DFT results

Calculations on Sr2CaAl3 (P4/mmm, #123) (using the Sr2CaMg3 cell parameters) with OFR2 yield a density of electronic states g(E) within roughly 0.2 eV on either side of the Fermi level of 0.646 states/eV per atom.
Calculations on WP2 (C2/m) with rMS-RPBEl yield a density of electronic states g(E) within roughly 0.2 eV on either side of the Fermi level of 0.267 states/eV per atom.
Calculations on W4Nb3 (R-3m, #166) with HSE yield a density of electronic states g(E) within roughly 0.2 eV on either side of the Fermi level of 0.424 states/eV per atom.
With r²SCAN, we obtain for AgNb2B6 (P6/mmm, #191) (using the MgNb2B6 cell parameters) a density of electronic states g(E) within roughly 0.2 eV on either side of the Fermi level of 0.299 states/eV per atom.
With GGA-PBEsol, we obtain for RhPt2Sn (P4/mmm) (+2.4% uniaxial strain along [110]) a density of electronic states g(E) within roughly 0.2 eV on either side of the Fermi level of 0.631 states/eV per atom, an average Fermi velocity of 2.958 10⁵ m/s, a total energy per atom referenced to zero strain of 7.282 meV per atom and a uniaxial normal stress (compression negative) of 5.681 GPa.
With HSE, we obtain for zinc-blende nickel mononitride a density of electronic states g(E) within roughly 0.2 eV on either side of the Fermi level of 0.622 states/eV per atom and an average Fermi velocity of 7.360 10⁵ m/s.
Calculations on L11 PtCu (ε_biax = +1.5% in the (11-20) plane) with DFT-LDA yield a density of electronic states g(E) within roughly 0.2 eV on either side of the Fermi level of 0.441 states/eV per atom and an average Fermi velocity of 7.281 10⁵ m/s.
With LDA (VWN), we obtain for TaNb2WP4 (Pmm2) a density of electronic states g(E) within roughly 0.2 eV on either side of the Fermi level of 0.417 states/eV per atom.
Calculations on Y2Ni2Te (P-6m2, #187) (under biaxial strain of +2% in the (0001) plane, other dimensions fixed) with AM05 yield a density of electronic states g(E) within roughly 0.2 eV on either side of the Fermi level of 1.196 states/eV per atom.
With DFT-LDA, we obtain for Ti2TaVGe2 (P-4m2, #115) a density of electronic states g(E) within roughly 0.2 eV on either side of the Fermi level of 0.539 states/eV per atom.
Calculations on LaCaCu2Ga2 (P-3m1) (on the lattice of SrCaCu2Ga2) with GGA-PBEsol yield a density of electronic states g(E) within roughly 0.2 eV on either side of the Fermi level of 0.941 states/eV per atom, a Drude plasma energy ħω_p averaged over directions of 4.517 eV, an intraband plasma energy for polarisation parallel to the basal plane of 4.843 eV, a Drude plasma energy ħω_p along the c axis of 3.781 eV, a mean ρ_0 × λ over crystal directions of 10.99 10⁻¹⁶ Ω m² and a bulk resistivity × MFP, basal plane of 9.958 10⁻¹⁶ Ω m².
Calculations on V2Ni2PtPd (Pmm2) (-0.5% biaxial strain in the (100) plane) with GGA-PBEsol yield a density of electronic states g(E) within roughly 0.2 eV on either side of the Fermi level of 0.835 states/eV per atom, a total energy per atom referenced to zero strain of 0.848 meV per atom and an average in-plane normal stress (+ tensile, − compressive) of -2.164 GPa.